Computed values

We ran r2SCAN+rVV10 on the (0 0 1) surface of PbAgLiSiS4 [I-4] and found that its surface energy is 0.54 J/m².
When Bi3NaS5 [C2/c] is calculated with r2SCAN+rVV10, the lowest optical vibration is 38 cm⁻¹ and the highest vibration at Γ, with the longitudinal shift is 273 cm⁻¹.
When Al2Ca3Sb4 [C2/c] is calculated with DFT (r2SCAN), the magnetic moment is 0.00 μB per atom.
We ran r2SCANh on AuCdCsTe2 [Cccm] and found that its formation energy is -0.76 eV per atom.
We ran DFT (r2SCAN) on Be5ZnMg6Si6O24 [P1] and found that its share of the positive part of the expansion at 300 K that modes with a negative Grüneisen parameter cancel, by r2SCAN is 35 % and its thermoelastic relaxation strength at 300 K by r2SCAN is 0.75 parts per thousand.
When Mo2LiNaO2Br2F8 [P-1] is calculated with rev-vdW-DF2, the magnetic moment is 0.00 μB per atom.
We ran Boltzmann equation in r2SCAN+U, with Pt's mass set to 47.9 on PtTiO4 [Cmmm] (temperature: 300, mass of: Pt, mass: 47.9) and found that its share of the lattice thermal conductivity that is tunnelling between modes at 300 K by the Boltzmann equation in r2SCAN+U, with one element's mass changed is 1.58 %, its share of the heat-carrying phonons' scattering that is by four-phonon collisions at 300 K by the Boltzmann equation in r2SCAN+U, with one element's mass changed is 9.1 %, its free path beyond which half of the heat is carried at 300 K by the Boltzmann equation in r2SCAN+U, with one element's mass changed is 41.7 nm, its lattice thermal conductivity along a at 300 K by the Boltzmann equation in r2SCAN+U, with one element's mass changed is 19.94 W/(m K), its lattice thermal conductivity along b at 300 K by the Boltzmann equation in r2SCAN+U, with one element's mass changed is 17.50 W/(m K) and its lattice thermal conductivity along c at 300 K by the Boltzmann equation in r2SCAN+U, with one element's mass changed is 43.49 W/(m K).
When Sn2NaAs2 [R-3m] (wavelength: 633, thickness: 10) is calculated with r2SCAN+rVV10, the least plasma energy over polarisations is 1.96 eV, the ratio of the second-greatest to the greatest of the three principal plasma energies is 1, the width of the clear window above the lowest plasmon is 0.18 eV, the reflectance at 633 nm is 40 %, the plasmonic quality −ε1/ε2 at 633 nm is 0.00 and the lightness L* is 71.
When CdCa2O2Cl2 [C2/m] is calculated with hybrid DFT (HSE06), the calculated least direct gap is 5.00 eV, the density is 3.47 g/cm³ and the energy above competing phases is -2 meV/atom.
When NbHfCd2O6 [R3] is calculated with hybrid DFT (HSE06), the volume is 15.7 Å³ per atom.
We ran rev-vdW-DF2 on Sn4Ge4SeS7 [P21] and found that its density is 4.81 g/cm³ and its energy above competing phases is 9 meV/atom.
When copper antimony ditelluride [R-3m] is calculated with DFT (r2SCAN), the volume is 28.8 Å³ per atom.